{"compound": "Cs3MnCl5", "space_group": "I4/mcm, no. 140", "method": "r2SCAN+U+rVV10", "formation energy per atom [eV atom⁻¹]": -2.1}
{"compound": "TlBi2O4Cl", "space_group": "P4/mmm, no. 123", "method": "r2SCAN", "formation energy per atom [eV atom⁻¹]": -1.2}
{"compound": "U2AmO6", "space_group": "P2, no. 3", "method": "r2SCAN+U", "formation energy per atom [eV atom⁻¹]": -3.6}
{"compound": "K3NpPu3Te8", "space_group": "R-3m", "method": "r2SCAN+rVV10", "formation energy per atom [eV atom⁻¹]": -1.4}
{"compound": "Ag2ZnSbS4", "space_group": "I-4, no. 82", "method": "r2SCAN", "formation energy per atom [eV atom⁻¹]": -0.3}
{"compound": "Tl4Y3US8", "space_group": "R-3m, no. 166", "method": "r2SCAN+rVV10", "formation energy per atom [eV atom⁻¹]": -1.6}
{"compound": "CsYInTe3", "space_group": "P2_1/m, no. 11", "method": "r2SCAN+rVV10", "formation energy per atom [eV atom⁻¹]": -1.2}
{"compound": "NdNi2Sn2", "space_group": "I4/mmm, no. 139", "method": "r2SCAN", "formation energy per atom [eV atom⁻¹]": -0.5}
{"compound": "YZr2InN", "space_group": "P4/mmm", "method": "r2SCAN", "formation energy per atom [eV atom⁻¹]": -1.0}
{"compound": "zeta′-Ag2Ga", "method": "r2SCAN", "formation energy per atom [eV atom⁻¹]": 0.0}
{"compound": "C16H14CoN2O5", "space_group": "P-1, no. 2", "method": "r2SCAN+rVV10", "formation energy per atom [eV atom⁻¹]": -0.3}
{"compound": "CoPtGe", "space_group": "P2_1/m, no. 11", "method": "r2SCAN", "formation energy per atom [eV atom⁻¹]": -0.2}
{"compound": "BaPdAg2In", "space_group": "Imm2, no. 44", "method": "r2SCAN", "formation energy per atom [eV atom⁻¹]": -0.4}
{"compound": "CsAuAmSe3", "space_group": "Cmcm, no. 63", "method": "r2SCAN+rVV10", "formation energy per atom [eV atom⁻¹]": -1.2}
{"compound": "Fr2AmCl8", "space_group": "C2/m", "method": "r2SCAN+rVV10", "formation energy per atom [eV atom⁻¹]": -1.8}
{"compound": "RbHoSe4", "space_group": "P4/nbm, no. 125", "method": "r2SCAN+rVV10", "formation energy per atom [eV atom⁻¹]": -1.4}
{"compound": "LaGe5", "space_group": "Immm, no. 71", "method": "r2SCAN", "formation energy per atom [eV atom⁻¹]": -0.3}
{"compound": "YbCrSb3", "space_group": "Pbcm", "method": "r2SCAN", "formation energy per atom [eV atom⁻¹]": -0.5}
{"compound": "Pd12AuBi3", "space_group": "P4/mmm, no. 123", "method": "r2SCAN", "formation energy per atom [eV atom⁻¹]": -0.2}
{"compound": "La3Rh8Pd", "space_group": "R-3m, no. 166", "method": "r2SCAN", "formation energy per atom [eV atom⁻¹]": -0.6}
{"compound": "Na3Cr4F12", "space_group": "R-3, no. 148", "method": "r2SCAN+U", "formation energy per atom [eV atom⁻¹]": -2.9}
{"compound": "RbLiCuF6", "space_group": "Imma, no. 74", "method": "r2SCAN", "formation energy per atom [eV atom⁻¹]": -2.1}
{"compound": "Mg3CrH7", "space_group": "Cmcm, no. 63", "method": "r2SCAN", "formation energy per atom [eV atom⁻¹]": -0.2}
{"compound": "Be3Mn4Si3O12Te", "space_group": "P-43n, no. 218", "method": "r2SCAN+U", "formation energy per atom [eV atom⁻¹]": -2.7}